DFT results

Within LAK ΔSCF on r2SCAN geometries, an O atom (neighbours Zn at 2.02 Å (which has 5 O), Zn at 2.06 Å (4 O), In at 2.38 Å (6 O), In at 2.41 Å (6 O), In at 2.42 Å (6 O)) in amorphous indium-zinc oxide (1:2 In:Zn) (undefected host, quenched structure no. 4) (remark: not checked against measurements; a learned potential made the glass) is found to have a core-electron binding energy shift ΔCEBE of O 1s from the O mean in the defect-free film of 0.00 eV.

Within r2SCAN+rVV10, the reaction As-As + H2 → As-H + H-As of one molecule with one As-As bond in non-crystalline As2Se3 (at one 2.54 Å bond picked as typical, with the attacked As bonded to 2 Se and 1 As, and the leaving As to 2 Se and 1 As at angles of 86° and 96° to the bond, in the product) (remark: a learned potential made the glass) is found to have a r(As_attacked···As_leaving) of 3.34 Å, a distance between the attacked As and the attacking H of the molecule of 1.54 Å, a distance between the molecule's attacking and transferred hydrogen atoms of 3.95 Å and a r(leaving As···transferred H) of 1.53 Å.

C on O's site in β-Ga2O3 in C2/m (charge -1, spin 1/2, on the O site with 3 Ga at a mean 1.87 Å, about Cs symmetry, nucleus: O with 3 Ga at 1.84 to 1.96 Å, 2.99 Å from the atom with the most spin) was studied in hybrid DFT (HSE06), where its ¹⁷O HFC principal value Aii (lowest in magnitude) equals -9.76 MHz, its intermediate-magnitude principal value of the ¹⁷O hyperfine tensor equals -9.78 MHz, its ¹⁷O A-tensor eigenvalue of largest magnitude equals -22.5 MHz and its core-polarisation term of the isotropic ¹⁷O HFCC equals 3.22 MHz.

Within PBEsol on HSE06 geometries, the Cl–C complex (Cl_O–C_Al) in α-aluminium oxide (charge +1, spin 1/2, about C1 symmetry, nucleus: Al with 6 O at 1.85 to 2.17 Å, 2.8 Å from the atom with the most spin) (remark: the isotropic part lacks core polarization) is found to have an a_iso(²⁷Al) of 14.8 MHz and a b(²⁷Al) = (A∥ − A_iso)/2 of 1.29 MHz.